DFT results

* NaIn$_{2}$N$_{2}$ (space group R$\bar{3}$m): r2SCAN+rVV10 compression modulus 73 GPa
* NbOF (space group P6$_{3}$mc): r2SCAN+rVV10 compression modulus 92 GPa
* CdCr2Te3 (space group I-4m2): r2SCAN+rVV10 compression modulus 46 GPa
* Zr$_{4}$N$_{3}$Cl$_{2}$ (space group P$\bar{3}$m1): r2SCAN+D4 compression modulus 79 GPa
* Be$_{3}$SiS$_{5}$ (space group C222$_{1}$): r2SCAN+rVV10 compression modulus 77 GPa
* Zr$_{2}$Nb$_{12}$N (space group P4mm): DFT (r2SCAN) compression modulus 173 GPa
* FeAs2 (space group Pnnm): DFT (r2SCAN) compression modulus 150 GPa
* Au$_{2}$Zn$_{3}$ (space group Fdd2): r2SCAN+rVV10 compression modulus 133 GPa
* YCo$_{3}$O$_{6}$ (space group Pnma): DFT (r2SCAN) compression modulus 226 GPa
* LiBaAgSiTe$_{4}$ (space group I$\bar{4}$): DFT (r2SCAN) compression modulus 30 GPa
* TcGe (space group Pnma): DFT (r2SCAN) compression modulus 205 GPa
* BaSiBr (space group I$\bar{4}$): DFT (r2SCAN) compression modulus 9 GPa
* InAlTe$_{2}$ (space group R3m): r2SCAN+rVV10 compression modulus 24 GPa
* Ag$_{4}$MoO$_{4}$ (space group I$\bar{4}$): DFT (r2SCAN) compression modulus 57 GPa
* Ca$_{3}$SnO$_{2}$ (space group P6$_{3}$/mmc): DFT (r2SCAN) compression modulus 80 GPa
* Dy$_{2}$ZnTiO$_{6}$ (space group Pm): DFT (r2SCAN) compression modulus 135 GPa